HfZrFeNi [F-43m]
functional: r2SCAN
absorption of a small sphere in water (400 to 700 nm): 15 μm²/μm³
absorption of a small sphere in water (700 to 1350 nm): 6.7 μm²/μm³

BaAg6Se4 [P-6m2]
functional: r2SCAN
absorption of a small sphere in water (400 to 700 nm): 7.9 μm²/μm³
absorption of a small sphere in water (700 to 1350 nm): 3.6 μm²/μm³

CaCu2Ga2 [P4/nmm]
functional: r2SCAN
absorption of a small sphere in water (400 to 700 nm): 28 μm²/μm³
absorption of a small sphere in water (700 to 1350 nm): 3.7 μm²/μm³

MnPd5In4 [P4/mmm]
functional: r2SCAN
absorption of a small sphere in water (400 to 700 nm): 29 μm²/μm³
absorption of a small sphere in water (700 to 1350 nm): 4.5 μm²/μm³

Ca3ScZn4 [P4/mmm]
functional: r2SCAN
absorption of a small sphere in water (400 to 700 nm): 28 μm²/μm³
absorption of a small sphere in water (700 to 1350 nm): 7.3 μm²/μm³

Sr4Cu3Al [Pmm2]
functional: r2SCAN
absorption of a small sphere in water (400 to 700 nm): 40 μm²/μm³
absorption of a small sphere in water (700 to 1350 nm): 7.2 μm²/μm³

Ag5Al3 [P1]
functional: r2SCAN
absorption of a small sphere in water (400 to 700 nm): 14 μm²/μm³
absorption of a small sphere in water (700 to 1350 nm): 3.3 μm²/μm³

HgSbAs [R3m]
functional: r2SCAN+rVV10
absorption of a small sphere in water (400 to 700 nm): 7.3 μm²/μm³
absorption of a small sphere in water (700 to 1350 nm): 1.9 μm²/μm³

MgMoRh6 [P4/mmm]
functional: r2SCAN
absorption of a small sphere in water (400 to 700 nm): 6.8 μm²/μm³
absorption of a small sphere in water (700 to 1350 nm): 2.2 μm²/μm³

HfVIr [Imma]
functional: r2SCAN
absorption of a small sphere in water (400 to 700 nm): 11 μm²/μm³
absorption of a small sphere in water (700 to 1350 nm): 3.9 μm²/μm³

Ir2CuSi [Fm-3m]
functional: r2SCAN
absorption of a small sphere in water (400 to 700 nm): 17 μm²/μm³
absorption of a small sphere in water (700 to 1350 nm): 6.8 μm²/μm³

Sr3Fe2PdO9 [P-3m1]
functional: r2SCAN+U
absorption of a small sphere in water (400 to 700 nm): 18 μm²/μm³
absorption of a small sphere in water (700 to 1350 nm): 13 μm²/μm³

LaFeCoB2 [I-4m2]
functional: r2SCAN
absorption of a small sphere in water (400 to 700 nm): 16 μm²/μm³
absorption of a small sphere in water (700 to 1350 nm): 6.3 μm²/μm³

Sc5MgSb6 [C2/m]
functional: r2SCAN+rVV10
absorption of a small sphere in water (400 to 700 nm): 13 μm²/μm³
absorption of a small sphere in water (700 to 1350 nm): 5.1 μm²/μm³

CoNi6Zn [P4/mmm]
functional: r2SCAN
absorption of a small sphere in water (400 to 700 nm): 14 μm²/μm³
absorption of a small sphere in water (700 to 1350 nm): 3.1 μm²/μm³

Ba2PdAu3Sn4 [P-4m2]
functional: r2SCAN
absorption of a small sphere in water (400 to 700 nm): 23 μm²/μm³
absorption of a small sphere in water (700 to 1350 nm): 6.5 μm²/μm³